crystal  symmetry  case  method  result
PtAuAg2  P4mm  -  EAM (force field)  elastic constant C44 47.47 GPa; νH 0.372; polycrystalline longitudinal sound velocity 3.384 km/s; polycrystalline shear wave velocity 1.525 km/s; Debye temperature ΘD from the average sound velocity 202.0 K
Al2In2P3As  P3m1  -  MACE-MPA-0 (machine-learned potential)  average volume per atom 24.2 A^3/atom
Ga2Al2N3P  Cmm2  under biaxial strain of +0.5% in the (001) plane  MS0  calculated minimum direct band gap 0.385 eV
SrAgSn  Imm2  -  SCAN  average DOS within approximately ±0.2 eV of the Fermi level 0.329 states/eV per atom
ZrVS4  P2/m  -  rVV10  average DOS within approximately ±0.2 eV of the Fermi level 0.551 states/eV per atom; degree of spin polarisation around EF 93.77 %; shear modulus (VRH average) 26.18 GPa; polycrystalline Young's modulus (Hill) 64.92 GPa; highest spin moment of any atom 1.028 μ_B; νH 0.240
Pb5STe4  R-3m  -  LDA  calculated minimum direct band gap 0.605 eV
rammelsbergite (NiAs2)  Pnnm  -  PBEsol  average DOS within approximately ±0.2 eV of the Fermi level 0.389 states/eV per atom; polarization-averaged intraband plasma energy 4.450 eV
CdHg3ZnSe5  R3m  -  HSE06  calculated minimum direct band gap 0.316 eV
BaPdAgGa  R3m  -  r²SCAN  average volume per atom 25.1 A^3/atom
InGa5ScN7  R3m  -  GW (G0W0 from r2SCAN)  calculated minimum direct band gap 2.000 eV
AsPS3  Pc  -  r2SCAN+D3(BJ)  calculated bandgap 2.27 eV
Cu2STe  P-4m2  under biaxial strain of +1.6% in the (100) plane  MACE-MPA-0 (machine-learned potential)  average volume per atom 21.6 A^3/atom